Calculated properties

r²SCAN+SOC run on tetragonal IrAl5 (I4/mcm), Al_i× defect, 24-atom supercell finished: DOS within ~0.4 eV of EF = 0.212 states/eV per atom
DFT (PBEsol) run on hexagonal NbMoAlC (P6_3mc) finished: DOS within ~0.4 eV of EF = 0.454 states/eV per atom
HISS run on monoclinic ZnN6 (C2), C_N defect (site 6 of 8), 2.08% C-doped (remark: doubtful: the cell isn't fully relaxed) finished: computed widest band gap in the vicinity of the Fermi level = 3.418 eV, computed energy gap between occupied and unoccupied states = 3.418 eV, M_tot per cell = 1 μ_B, largest local spin magnetic moment μ_spin = 0.376 μ_B
DFT (PBEsol) run on tetragonal Ag2HgGeSe4(100) surface (I-42m), thickness t = 5.9 Å finished: E_surf = 0.40 J/m^2
HSE06 hybrid DFT run on hexagonal NbWMo2Te8 (P-6m2), S_Te defect (site 1 of 4), substituted fraction x = 1/32 (remark: doubtful: the cells may differ in a second way, such as a distortion that only some of them made, so their differences needn't come from the stated change) finished: DOS within ~0.4 eV of EF = 0.246 states/eV per atom
r2SCAN meta-GGA run on pyrite-type SiN2, vanadium replacing silicon, substituted fraction x = 1/16 finished: substitutional energy = 2.39 eV
PET-MAD-S 1.6 (machine-learned potential) run on tetragonal Hf4Bi7Sb (I-42m) finished: GH = 28.58 GPa, E_VRH = 76.92 GPa, Γ-point frequency of the computational cell's topmost phonon branch = 166.3 1/cm, ΔE_mix vs. P4/nmm HfSb2 and P4/nmm HfBi2 = -1.857 meV atom⁻¹, Poisson's ratio (Voigt–Reuss–Hill average) = 0.345, aggregate compressional wave velocity VP = 3.183 km/s
PET-MAD-S 1.6 (machine-learned potential) run on trigonal BaCa2P2 (P-3m1) finished: GH = 24.65 GPa, E_VRH = 61.36 GPa, Poisson's ratio (Voigt–Reuss–Hill average) = 0.244, aggregate compressional wave velocity VP = 4.925 km/s, polycrystalline shear wave velocity = 2.864 km/s, Debye temperature derived from elastic moduli = 301.6 K
MACE-MPA-0 (machine-learned potential) run on rhombohedral CdZn6Se7 (R3m), V_Se× defect (site 6 of 7), 42-atom simulation cell, with respect to the elemental phases finished: energy of formation = 3.42 eV
HISS run on tetragonal Pt8Ga(110) surface (I4/mmm), thickness t = 11.7 Å finished: computed electronic band gap = 0.00 eV
HSE06 hybrid DFT run on SnSi4C2Ge3 (Cm), Bi substituting for Si (next to 2 C), 1 in 12 (remark: doubtful: it includes the strain energy of another functional's geometry) finished: substitutional energy = 1.23 eV
DFT (PBEsol) run on tetragonal HfZrMoZn (P4mm) finished: C13 = 96.31 GPa, C33 = 164.2 GPa, C44 = 37.90 GPa, Poisson's ratio (Voigt–Reuss–Hill average) = 0.347, aggregate compressional wave velocity VP = 4.380 km/s, polycrystalline shear wave velocity = 2.118 km/s
r2SCAN meta-GGA run on tetragonal Ca2Cu3ZnGa4 (P-4m2), V_Ga× defect (site 1 of 3), 30-atom supercell finished: DOS within ~0.4 eV of EF = 0.410 states/eV per atom
HSE06 hybrid DFT run on triclinic Li4TeO5 (P-1), N_O defect (site 5 of 5), substituted fraction x = 1/20 finished: computed widest band gap in the vicinity of the Fermi level = 2.886 eV, computed energy gap between occupied and unoccupied states = 2.886 eV, M_tot per cell = 1 μ_B, largest local spin magnetic moment μ_spin = 0.694 μ_B
DFT (PBEsol) run on tetragonal NbRuCu(110) surface (I4mm), thickness t = 11.4 Å finished: DOS within ~0.2 eV of EF = 0.636 states/eV per atom
BLYP run on Ga4GeSb2Se (I-42m) finished: computed energy gap between occupied and unoccupied states = 0.000 eV
MACE-MPA-0 (machine-learned potential) run on rhombohedral ScIn2AlN4(11-20) surface (R3m), thickness t = 6.3 Å finished: E_surf = 1.36 J/m^2
HSE06 hybrid DFT run on monoclinic TaNi5(100) surface (C2/m), thickness t = 15.2 Å finished: work function Φ = 4.51 eV
r²SCAN+D3(BJ)-ATM run on rhombohedral Ba2LaTaO6 (R-3), S_O defect, substituted fraction x = 1/18 finished: substitutional energy = 2.66 eV
HSE06 hybrid DFT run on orthorhombic Pb3S2Se(100) surface (Immm), thickness t = 10.5 Å finished: electron affinity (EA) = 4.17 eV
r2SCAN meta-GGA run on orthorhombic Fe3CoNi12 (Amm2) finished: net magnetic moment μ = 1.23 μB/atom
optB88-vdW run on Ca2Sb2O7 (Fd-3m), Bi substituting for Sb, 1 in 8 finished: computed energy gap between occupied and unoccupied states = 0.000 eV
r2SCAN meta-GGA run on monoclinic Ag2HgGeSe3Te (Cm) finished: volume = 27.9 A^3/atom
DFT (PBEsol) run on monoclinic Y2CrMoCSi2 (Cm) (remark: without LO-TO splitting) finished: ω_max(Γ) = 718 1/cm
DFT-LDA run on Cr (Im-3m), (311) surface, 8.9 Å film (remark: doubtful: it includes the strain energy of another functional's geometry) finished: E_surf = 4.19 J/m^2 [experimental value: Cr (bcc, Im-3m): mean surface energy 2.32 J/m² (value for 0 K)]
r²SCAN+D3(BJ)-ATM+SOC run on tetragonal Hf2NbCN2 (I4mm) finished: DOS within ~0.2 eV of EF = 0.292 states/eV per atom
r2SCAN meta-GGA run on orthorhombic alumina (Al2O3) (Pbcn), Pd_Al defect, substituted fraction x = 1/16 finished: substitutional energy = 7.99 eV
BEEF-vdW run on trigonal Ba2SrSb2 (P-3m1), Bi_Sb defect, substituted fraction x = 1/12 (remark: doubtful: it includes the strain energy of another functional's geometry) finished: substitutional energy = 0.33 eV
vdW-DF3-opt2 run on Pt5Zn (P4/mmm), (110) surface, 9.7 Å film (remark: doubtful) finished: DOS within ~0.2 eV of EF = 1.238 states/eV per atom
DFT (PBEsol) run on trigonal Ba2SnTe3(11-20) surface (P-3m1), thickness t = 11.9 Å finished: E_surf = 0.47 J/m^2
HSE06 hybrid DFT run on Ba2Cd2As3 (C2/m), neutral As vacancy (3-fold site), 42-atom cell, from the pure elements (remark: doubtful: it includes the strain energy of another functional's geometry) finished: energy of formation = 2.44 eV
DFT-LDA run on cubic Ti2NbIn(110) surface (Fm-3m), thickness t = 6.9 Å (remark: doubtful: it includes the strain energy of another functional's geometry) finished: E_surf = 2.18 J/m^2